Cs1 S2 Sc1 in P63/mmc, hexagonal, at 3 GPa
functional: r²SCAN+D3(BJ)-ATM
calculated smallest direct gap: 2.956 eV

CuGaSiSe4 in I-4
functional: HISS
calculated smallest direct gap: 3.106 eV